Simulation summary

bare Si(100), with buckled dimers (p(2×2)), reaction AlMe3 → AlMe2* + Me* (dissociative adsorption), simulation cell of area 1.18 nm² / r2SCAN+rVV10 / length of the new Al-Si bond in the product 2.43 Å / length of the new C-Si bond in the product 1.88 Å